AuRb2Cl (space group Cmcm) by PBEsol (remark: doubtful: the gap is so narrow that the bands may be inverted) -> average electron effective mass 0.54 m_e